First-principles data

CaBi2O5 in Cmcm, free carriers (electrons) by r²SCAN + spin-orbit coupling (remark: The undoped crystal's own electrons and holes change the coefficient by 10 μV/K or more up to 10²¹ per cm³ at 300 K, up to 10²¹ at 600 K and up to 10²¹ at 900 K, and the second set's often at heavier doping and lower temperature too. Those values hang on the overlap, and on giving electrons and holes the same relaxation time. r2SCAN can close a real gap. HSE06 gives these bands no gap) -> Seebeck coefficient at 900 K and a carrier concentration of 1e+18 cm⁻³ -6 uV/K, Seebeck coefficient at 900 K and a carrier concentration of 1e+19 cm⁻³ -6 uV/K, Seebeck coefficient at 900 K and a carrier concentration of 1e+20 cm⁻³ -6 uV/K, Seebeck coefficient at 900 K and a carrier concentration of 1e+21 cm⁻³ -2 uV/K
SrSnSiS4 in P21/m, electrons by HSE06 + spin-orbit coupling -> Seebeck coefficient at 900 K and a carrier concentration of 1e+18 cm⁻³ -675 uV/K, Seebeck coefficient at 900 K and a carrier concentration of 1e+19 cm⁻³ -477 uV/K, Seebeck coefficient at 900 K and a carrier concentration of 1e+20 cm⁻³ -278 uV/K, Seebeck coefficient at 900 K and a carrier concentration of 1e+21 cm⁻³ -83 uV/K
Pb2SiO4 in P-1, holes by r²SCAN + spin-orbit coupling -> Seebeck coefficient at 900 K and a carrier concentration of 1e+18 cm⁻³ 706 uV/K, Seebeck coefficient at 900 K and a carrier concentration of 1e+19 cm⁻³ 507 uV/K, Seebeck coefficient at 900 K and a carrier concentration of 1e+20 cm⁻³ 310 uV/K, Seebeck coefficient at 900 K and a carrier concentration of 1e+21 cm⁻³ 115 uV/K
Ba2CaSnSe4 in P2/m, electrons by r²SCAN + spin-orbit coupling -> Seebeck coefficient at 900 K and a carrier concentration of 1e+18 cm⁻³ -659 uV/K, Seebeck coefficient at 900 K and a carrier concentration of 1e+19 cm⁻³ -461 uV/K, Seebeck coefficient at 900 K and a carrier concentration of 1e+20 cm⁻³ -268 uV/K, Seebeck coefficient at 900 K and a carrier concentration of 1e+21 cm⁻³ -109 uV/K
alpha-Na2UO4, free carriers (electrons) by HSE06 + spin-orbit coupling (remark: The electrons are so heavy that they may hop rather than move in bands, which the calculation assumes) -> Seebeck coefficient at 900 K and a carrier concentration of 1e+18 cm⁻³ -861 uV/K, Seebeck coefficient at 900 K and a carrier concentration of 1e+19 cm⁻³ -662 uV/K, Seebeck coefficient at 900 K and a carrier concentration of 1e+20 cm⁻³ -464 uV/K, Seebeck coefficient at 900 K and a carrier concentration of 1e+21 cm⁻³ -262 uV/K
SrPtSi in P2_13, free carriers (electrons) by HSE06 + spin-orbit coupling -> Seebeck coefficient at 900 K and a carrier concentration of 1e+18 cm⁻³ 20 uV/K, Seebeck coefficient at 900 K and a carrier concentration of 1e+19 cm⁻³ 20 uV/K, Seebeck coefficient at 900 K and a carrier concentration of 1e+20 cm⁻³ 19 uV/K, Seebeck coefficient at 900 K and a carrier concentration of 1e+21 cm⁻³ 18 uV/K
NH4LiPO3F in P2_1/c, free carriers (electrons) by HSE06 + spin-orbit coupling -> Seebeck coefficient at 900 K and a carrier concentration of 1e+18 cm⁻³ -554 uV/K, Seebeck coefficient at 900 K and a carrier concentration of 1e+19 cm⁻³ -357 uV/K, Seebeck coefficient at 900 K and a carrier concentration of 1e+20 cm⁻³ -172 uV/K
Ag2CdSnTe3S in Cm, holes in the valence band by HSE06 + spin-orbit coupling -> Seebeck coefficient at 900 K and a carrier concentration of 1e+18 cm⁻³ 106 uV/K, Seebeck coefficient at 900 K and a carrier concentration of 1e+19 cm⁻³ 426 uV/K, Seebeck coefficient at 900 K and a carrier concentration of 1e+20 cm⁻³ 261 uV/K, Seebeck coefficient at 900 K and a carrier concentration of 1e+21 cm⁻³ 119 uV/K
TaTe4 in P4/mcc, electrons by r²SCAN + spin-orbit coupling (remark: The undoped crystal's own electrons and holes change the coefficient by 10 μV/K or more up to 10²¹ per cm³ at 300 K, up to 10²¹ at 600 K and up to 10²¹ at 900 K, and the second set's often at heavier doping and lower temperature too. Those values hang on the overlap, and on giving electrons and holes the same relaxation time. r2SCAN can close a real gap. HSE06 gives these bands no gap) -> Seebeck coefficient at 900 K and a carrier concentration of 1e+18 cm⁻³ -13 uV/K, Seebeck coefficient at 900 K and a carrier concentration of 1e+19 cm⁻³ -13 uV/K, Seebeck coefficient at 900 K and a carrier concentration of 1e+20 cm⁻³ -12 uV/K, Seebeck coefficient at 900 K and a carrier concentration of 1e+21 cm⁻³ -6 uV/K
Ga8SbAs7 in F-43m, holes in the valence band by r²SCAN + spin-orbit coupling (remark: The undoped crystal's own electrons and holes change the coefficient by 10 μV/K or more up to 10¹⁸ per cm³ at 600 K and up to 10¹⁹ at 900 K, and the second set's often at heavier doping and lower temperature too. Those values, of which some even have their sign reversed, hang on the gap, and on giving electrons and holes the same relaxation time. r2SCAN usually makes a gap too narrow. HSE06 gives these bands a gap of 0.83 eV) -> Seebeck coefficient at 900 K and a carrier concentration of 1e+18 cm⁻³ -10 uV/K, Seebeck coefficient at 900 K and a carrier concentration of 1e+19 cm⁻³ 372 uV/K, Seebeck coefficient at 900 K and a carrier concentration of 1e+20 cm⁻³ 221 uV/K, Seebeck coefficient at 900 K and a carrier concentration of 1e+21 cm⁻³ 92 uV/K
Li7Ge2 in Cmmm, holes in the valence band by r²SCAN + spin-orbit coupling (remark: The undoped crystal's own electrons and holes change the coefficient by 10 μV/K or more up to 10²¹ per cm³ at 300 K, up to 10²¹ at 600 K and up to 10²¹ at 900 K, and the second set's often at heavier doping and lower temperature too. Those values, of which some even have their sign reversed, hang on the overlap, and on giving electrons and holes the same relaxation time. r2SCAN can close a real gap. HSE06 gives these bands no gap) -> Seebeck coefficient at 900 K and a carrier concentration of 1e+18 cm⁻³ -11 uV/K, Seebeck coefficient at 900 K and a carrier concentration of 1e+19 cm⁻³ -11 uV/K, Seebeck coefficient at 900 K and a carrier concentration of 1e+20 cm⁻³ -11 uV/K, Seebeck coefficient at 900 K and a carrier concentration of 1e+21 cm⁻³ -7 uV/K
Ba2YCu5S6 in C2/m, free carriers (electrons) by r²SCAN + spin-orbit coupling (remark: The undoped crystal's own electrons and holes change the coefficient by 10 μV/K or more up to 10¹⁸ per cm³ at 900 K, and the second set's often at heavier doping and lower temperature too. Those values hang on the gap, and on giving electrons and holes the same relaxation time. r2SCAN usually makes a gap too narrow. HSE06 gives these bands a gap of 1.83 eV) -> Seebeck coefficient at 900 K and a carrier concentration of 1e+18 cm⁻³ -601 uV/K, Seebeck coefficient at 900 K and a carrier concentration of 1e+19 cm⁻³ -431 uV/K, Seebeck coefficient at 900 K and a carrier concentration of 1e+20 cm⁻³ -236 uV/K, Seebeck coefficient at 900 K and a carrier concentration of 1e+21 cm⁻³ -87 uV/K
InAl3N4 in Cm, free carriers (electrons) by r²SCAN + spin-orbit coupling -> Seebeck coefficient at 900 K and a carrier concentration of 1e+18 cm⁻³ -465 uV/K, Seebeck coefficient at 900 K and a carrier concentration of 1e+19 cm⁻³ -271 uV/K, Seebeck coefficient at 900 K and a carrier concentration of 1e+20 cm⁻³ -107 uV/K
Bi2O2Te in I4/mmm, holes in the valence band by r²SCAN + spin-orbit coupling (remark: The undoped crystal's own electrons and holes change the coefficient by 10 μV/K or more up to 10²⁰ per cm³ at 300 K, up to 10²⁰ at 600 K and up to 10²⁰ at 900 K, and the second set's often at heavier doping and lower temperature too. Those values, of which some even have their sign reversed, hang on the overlap, and on giving electrons and holes the same relaxation time. r2SCAN can close a real gap. HSE06 gives these bands a gap of 0.05 eV) -> Seebeck coefficient at 900 K and a carrier concentration of 1e+18 cm⁻³ -14 uV/K, Seebeck coefficient at 900 K and a carrier concentration of 1e+19 cm⁻³ -10 uV/K, Seebeck coefficient at 900 K and a carrier concentration of 1e+20 cm⁻³ 29 uV/K, Seebeck coefficient at 900 K and a carrier concentration of 1e+21 cm⁻³ 80 uV/K
ZrSn2Se4 in Pbam, holes in the valence band by r²SCAN + spin-orbit coupling (remark: The undoped crystal's own electrons and holes change the coefficient by 10 μV/K or more up to 10¹⁸ per cm³ at 600 K and up to 10¹⁹ at 900 K, and the second set's often at heavier doping and lower temperature too. Those values hang on the gap, and on giving electrons and holes the same relaxation time. r2SCAN usually makes a gap too narrow. HSE06 gives these bands a gap of 0.99 eV) -> Seebeck coefficient at 900 K and a carrier concentration of 1e+18 cm⁻³ 44 uV/K, Seebeck coefficient at 900 K and a carrier concentration of 1e+19 cm⁻³ 353 uV/K, Seebeck coefficient at 900 K and a carrier concentration of 1e+20 cm⁻³ 257 uV/K, Seebeck coefficient at 900 K and a carrier concentration of 1e+21 cm⁻³ 96 uV/K
Dy2O2(SO4) in C2/c, free carriers (electrons) by hybrid DFT (HSE06) -> Seebeck coefficient at 900 K and a carrier concentration of 1e+18 cm⁻³ -660 uV/K, Seebeck coefficient at 900 K and a carrier concentration of 1e+19 cm⁻³ -462 uV/K, Seebeck coefficient at 900 K and a carrier concentration of 1e+20 cm⁻³ -268 uV/K, Seebeck coefficient at 900 K and a carrier concentration of 1e+21 cm⁻³ -97 uV/K
MgTiSiO5 in Cc, holes by HSE06 + spin-orbit coupling -> Seebeck coefficient at 900 K and a carrier concentration of 1e+18 cm⁻³ 861 uV/K, Seebeck coefficient at 900 K and a carrier concentration of 1e+19 cm⁻³ 663 uV/K, Seebeck coefficient at 900 K and a carrier concentration of 1e+20 cm⁻³ 464 uV/K, Seebeck coefficient at 900 K and a carrier concentration of 1e+21 cm⁻³ 266 uV/K
CsPt2Se3 in R-3m, holes in the valence band by r²SCAN + spin-orbit coupling (remark: The undoped crystal's own electrons and holes change the coefficient by 10 μV/K or more up to 10¹⁹ per cm³ at 900 K, and the second set's often at heavier doping and lower temperature too. Those values, of which some even have their sign reversed, hang on the gap, and on giving electrons and holes the same relaxation time. r2SCAN usually makes a gap too narrow. HSE06 gives these bands a gap of 1.59 eV) -> Seebeck coefficient at 900 K and a carrier concentration of 1e+18 cm⁻³ -94 uV/K, Seebeck coefficient at 900 K and a carrier concentration of 1e+19 cm⁻³ 551 uV/K, Seebeck coefficient at 900 K and a carrier concentration of 1e+20 cm⁻³ 383 uV/K, Seebeck coefficient at 900 K and a carrier concentration of 1e+21 cm⁻³ 192 uV/K
AgBiS2 in R-3m, holes by r²SCAN + spin-orbit coupling (remark: The undoped crystal's own electrons and holes change the coefficient by 10 μV/K or more up to 10¹⁹ per cm³ at 600 K and up to 10²⁰ at 900 K, and the second set's often at heavier doping and lower temperature too. Those values hang on the gap, and on giving electrons and holes the same relaxation time. r2SCAN usually makes a gap too narrow. HSE06 gives these bands a gap of 0.67 eV) -> Seebeck coefficient at 900 K and a carrier concentration of 1e+18 cm⁻³ 150 uV/K, Seebeck coefficient at 900 K and a carrier concentration of 1e+19 cm⁻³ 240 uV/K, Seebeck coefficient at 900 K and a carrier concentration of 1e+20 cm⁻³ 333 uV/K, Seebeck coefficient at 900 K and a carrier concentration of 1e+21 cm⁻³ 162 uV/K
wurtz-stannite AgCd2GaS4, free carriers (electrons) by r²SCAN + spin-orbit coupling -> Seebeck coefficient at 900 K and a carrier concentration of 1e+18 cm⁻³ -416 uV/K, Seebeck coefficient at 900 K and a carrier concentration of 1e+19 cm⁻³ -226 uV/K, Seebeck coefficient at 900 K and a carrier concentration of 1e+20 cm⁻³ -82 uV/K
Hf2ZrNi4Bi2Sb2 in I-42m, electrons by r²SCAN + spin-orbit coupling (remark: The undoped crystal's own electrons and holes change the coefficient by 10 μV/K or more up to 10¹⁸ per cm³ at 600 K and up to 10¹⁹ at 900 K, and the second set's often at heavier doping and lower temperature too. Those values hang on the gap, and on giving electrons and holes the same relaxation time. HSE06 gives these bands a gap of 0.61 eV) -> Seebeck coefficient at 900 K and a carrier concentration of 1e+18 cm⁻³ -88 uV/K, Seebeck coefficient at 900 K and a carrier concentration of 1e+19 cm⁻³ -313 uV/K, Seebeck coefficient at 900 K and a carrier concentration of 1e+20 cm⁻³ -327 uV/K, Seebeck coefficient at 900 K and a carrier concentration of 1e+21 cm⁻³ -154 uV/K
LaZr3F15 in R3m, holes in the valence band by r²SCAN + spin-orbit coupling (remark: The holes are so heavy that they may hop rather than move in bands, which the calculation assumes) -> Seebeck coefficient at 900 K and a carrier concentration of 1e+18 cm⁻³ 846 uV/K, Seebeck coefficient at 900 K and a carrier concentration of 1e+19 cm⁻³ 648 uV/K, Seebeck coefficient at 900 K and a carrier concentration of 1e+20 cm⁻³ 450 uV/K, Seebeck coefficient at 900 K and a carrier concentration of 1e+21 cm⁻³ 252 uV/K
Ba3Zn3(TeO6)(PO4)2 in P321, holes by r²SCAN + spin-orbit coupling -> Seebeck coefficient at 900 K and a carrier concentration of 1e+18 cm⁻³ 792 uV/K, Seebeck coefficient at 900 K and a carrier concentration of 1e+19 cm⁻³ 594 uV/K, Seebeck coefficient at 900 K and a carrier concentration of 1e+20 cm⁻³ 396 uV/K, Seebeck coefficient at 900 K and a carrier concentration of 1e+21 cm⁻³ 198 uV/K
stannite-type Cu2HgSnS4, free carriers (electrons) by r²SCAN + spin-orbit coupling (remark: The undoped crystal's own electrons and holes change the coefficient by 10 μV/K or more up to 10¹⁸ per cm³ at 300 K, up to 10¹⁹ at 600 K and up to 10¹⁹ at 900 K, and the second set's often at heavier doping and lower temperature too. Those values hang on the gap, and on giving electrons and holes the same relaxation time. r2SCAN usually makes a gap too narrow. HSE06 gives these bands a gap of 0.70 eV) -> Seebeck coefficient at 900 K and a carrier concentration of 1e+18 cm⁻³ -48 uV/K, Seebeck coefficient at 900 K and a carrier concentration of 1e+19 cm⁻³ -68 uV/K, Seebeck coefficient at 900 K and a carrier concentration of 1e+20 cm⁻³ -99 uV/K
Sr2(CN2)F2 in P-3m1, free carriers (electrons) by HSE06 + spin-orbit coupling -> Seebeck coefficient at 900 K and a carrier concentration of 1e+18 cm⁻³ -578 uV/K, Seebeck coefficient at 900 K and a carrier concentration of 1e+19 cm⁻³ -381 uV/K, Seebeck coefficient at 900 K and a carrier concentration of 1e+20 cm⁻³ -193 uV/K, Seebeck coefficient at 900 K and a carrier concentration of 1e+21 cm⁻³ -56 uV/K
Ag3(NO3)2(N3) in Cmc21, holes by HSE06 + spin-orbit coupling -> Seebeck coefficient at 900 K and a carrier concentration of 1e+18 cm⁻³ 782 uV/K, Seebeck coefficient at 900 K and a carrier concentration of 1e+19 cm⁻³ 584 uV/K, Seebeck coefficient at 900 K and a carrier concentration of 1e+20 cm⁻³ 386 uV/K, Seebeck coefficient at 900 K and a carrier concentration of 1e+21 cm⁻³ 188 uV/K
minium (Pb3O4), free carriers (electrons) by r²SCAN + spin-orbit coupling -> Seebeck coefficient at 900 K and a carrier concentration of 1e+18 cm⁻³ -523 uV/K, Seebeck coefficient at 900 K and a carrier concentration of 1e+19 cm⁻³ -328 uV/K, Seebeck coefficient at 900 K and a carrier concentration of 1e+20 cm⁻³ -150 uV/K
Ag2GeP2 in I-42d, holes in the valence band by r²SCAN + spin-orbit coupling (remark: The undoped crystal's own electrons and holes change the coefficient by 10 μV/K or more up to 10¹⁹ per cm³ at 300 K, up to 10¹⁹ at 600 K and up to 10²⁰ at 900 K, and the second set's often at heavier doping and lower temperature too. Those values, of which some even have their sign reversed, hang on the overlap, and on giving electrons and holes the same relaxation time. r2SCAN can close a real gap. HSE06 gives these bands a gap of 0.19 eV) -> Seebeck coefficient at 900 K and a carrier concentration of 1e+18 cm⁻³ -12 uV/K, Seebeck coefficient at 900 K and a carrier concentration of 1e+19 cm⁻³ 16 uV/K, Seebeck coefficient at 900 K and a carrier concentration of 1e+20 cm⁻³ 92 uV/K
La2SiO4(CO3) in P-1, free carriers (electrons) by r²SCAN + spin-orbit coupling (remark: The electrons are so heavy that they may hop rather than move in bands, which the calculation assumes) -> Seebeck coefficient at 900 K and a carrier concentration of 1e+18 cm⁻³ -844 uV/K, Seebeck coefficient at 900 K and a carrier concentration of 1e+19 cm⁻³ -646 uV/K, Seebeck coefficient at 900 K and a carrier concentration of 1e+20 cm⁻³ -447 uV/K, Seebeck coefficient at 900 K and a carrier concentration of 1e+21 cm⁻³ -249 uV/K
NbNiAs in Pnma, free carriers (electrons) by r²SCAN + spin-orbit coupling (remark: The undoped crystal's own electrons and holes change the coefficient by 10 μV/K or more up to 10²¹ per cm³ at 300 K, up to 10²¹ at 600 K and up to 10²¹ at 900 K, and the second set's often at heavier doping and lower temperature too. Those values, of which some even have their sign reversed, hang on the overlap, and on giving electrons and holes the same relaxation time. r2SCAN can close a real gap. HSE06 gives these bands no gap) -> Seebeck coefficient at 900 K and a carrier concentration of 1e+18 cm⁻³ -2 uV/K, Seebeck coefficient at 900 K and a carrier concentration of 1e+19 cm⁻³ -2 uV/K, Seebeck coefficient at 900 K and a carrier concentration of 1e+20 cm⁻³ -5 uV/K, Seebeck coefficient at 900 K and a carrier concentration of 1e+21 cm⁻³ -30 uV/K
Ba2SiS4 in P21/m, holes by r²SCAN + spin-orbit coupling -> Seebeck coefficient at 900 K and a carrier concentration of 1e+18 cm⁻³ 748 uV/K, Seebeck coefficient at 900 K and a carrier concentration of 1e+19 cm⁻³ 550 uV/K, Seebeck coefficient at 900 K and a carrier concentration of 1e+20 cm⁻³ 352 uV/K, Seebeck coefficient at 900 K and a carrier concentration of 1e+21 cm⁻³ 164 uV/K
ThOS in P4/nmm, electrons by HSE06 + spin-orbit coupling -> Seebeck coefficient at 900 K and a carrier concentration of 1e+18 cm⁻³ -537 uV/K, Seebeck coefficient at 900 K and a carrier concentration of 1e+19 cm⁻³ -341 uV/K, Seebeck coefficient at 900 K and a carrier concentration of 1e+20 cm⁻³ -158 uV/K